PBEsol gives Pb8S5Se3 [C2/m] (C2/m order with 46% unlike pairs) an E_form of -0.5 eV atom⁻¹.
PET-OMAD-S (machine-learned potential) gives CaAu4Pt2 [I4/mmm] an E_form of -0.4 eV atom⁻¹.